Calculations on CH3CH2CH* dissociation to CH3CH2C* + H* on the (110) face of the γ phase of TiAl, Al-terminated with RPBE//rev-vdW-DF2 (remark: not checked against measurements) yield a ΔrE for separately adsorbed species of -0.30 eV. Calculations on RuO–acac bond cleavage in RuO(acac)*, leaving RuO* and acac*, on Ru(10-11) (acac: acetylacetonate) with RPBE//rev-vdW-DF2 (remark: this method puts whole depositions too far uphill) yield a ΔrE for separately adsorbed species of -0.14 eV. With rev-vdW-DF2//r²SCAN+rVV10, we obtain for the reaction [Cl]* + Hf(NMe2)4 → NMe2* + [Cl]Hf(NMe2)3 (Hf(NMe2)4 = tetrakis(dimethylamido)hafnium) at a full inhibitor layer of trichloro(propyl)silane (bound by Si(nPr)Cl3 → SiC3H7Cl2* + Cl*; 2.0 per nm²) on clean Cu(111) surface (A = 1.48 nm² per cell) (remark: not checked against measurements; the separated products may be too high) a net reaction energy with reactants and products at infinite separation of -0.14 eV. Calculations on the reaction OH* + EtOH → OEt* + H2O (EtOH = ethanol) on amorphous WO3 with 4.1 OH per nm² (a model of tungsten's native oxide) (1.46 nm² cell) with HSE06-D3(BJ)//r²SCAN+rVV10 (remark: not checked against measurements; one patch of a glass that a learned potential made; the gaseous product is hardly bound there) yield a ΔEr for forming the adsorbed products from the non-interacting reactants of 0.18 eV. With rev-vdW-DF2, we obtain for H2* dissociation to 2 H* on Mo(110) pre-covered with 3.6 Br atoms/nm² (in-plane cell area 1.12 nm²) (remark: not checked against measurements) a ΔrE for separately adsorbed species of -0.97 eV. Calculations on the reaction B2H6 → B2H5* + H* (in which further bonds part too, opening one of the surface's Si-O bonds) on SiO2 (amorphous, dried, strained exposed Si, 1.4 free OH/nm²) (A = 1.45 nm² per cell) with optB88-vdW//r²SCAN+rVV10 (remark: not checked against measurements; one patch of a glass that a learned potential made; other bonds change too; the slab has a lower form) yield a ΔEr for forming the adsorbed products from the non-interacting reactants of -1.68 eV. With optB88-vdW//rev-vdW-DF2, we obtain for the reaction AlH(Me-amd)* → AlH* + Me-amd* on Al/Ni-terminated NiAl(110) (Me-amd: N,N'-dimethylacetamidinate) (remark: this method puts whole depositions too far uphill) a ΔrE for separately adsorbed species of 0.59 eV. With ωB97M-V//r²SCAN+rVV10, we obtain for the ligand transfer F* + AlCl(CH3)2 → Cl* + AlF(CH3)2, which hands Cl to a top Ga atom (originally bonded to 3 F and 2 O; already with 1 Cl in place of as many F) on fluorinated β-Ga2O3(010) with 11.6×10¹⁴ F/cm² (surface area of 1.37 nm² per cell) (remark: not checked against measurements; other bonds change too; the ligand ends on another atom; the surface is metastable, as it has a lower form) a reaction energy ΔE = E(separated products) − E(separated reactants) of -0.59 eV and a product desorption energy of 1.41 eV. Calculations on Al–acac bond scission (Al(acac)(CH3)* → Al(CH3)* + acac*) over Al/Co-terminated CoAl(110) (acac: acetylacetonate) with r²SCAN+rVV10//rev-vdW-DF2 (remark: this method puts whole depositions too far uphill; the program warned about an electronic state; the slab's lower magnetic state isn't used) yield a ΔrE for separately adsorbed species of 0.32 eV. With rev-vdW-DF2//r²SCAN+rVV10, we obtain for the etch step *Hf + *OH + HBr(g) → *Hf-Br + H2O(g) (HBr turning OH into H2O) on hydroxylated m-HfO2(-111) (2.3 terminal OH/nm², 2.3 bridging OH/nm², 2.3 H2O/nm²) (surface area of 1.31 nm² per cell) (remark: not checked against measurements) a reaction energy ΔE = E(separated products) − E(separated reactants) of -0.45 eV, an energy of the adsorbed products relative to the separated reactants, before desorption of -1.45 eV and a product desorption energy of 1.00 eV. With optB88-vdW//rev-vdW-DF2, we obtain for Mo(NH2)(OH)* → MoO(NH2)* + H* on the Mo/N-terminated β-Mo2N(001) surface (remark: this method puts whole depositions too far uphill; the program warned about an electronic state) a ΔrE for separately adsorbed species of -0.69 eV. Calculations on the reaction SiH2* → SiH* + H* (decomposition of an adsorbed fragment; the group's H moves to a surface Si atom that is bonded to its site) bridging neighbouring atoms of two dimers in one row (Si and Si) on otherwise clean Si(001)-2×1 under −3.0% in-plane strain (A = 2.22 nm² per surface cell) with HSE06-D3(BJ)//r²SCAN+rVV10 (remark: not checked against measurements) yield a ΔE_rxn, product at the best site found of -0.42 eV.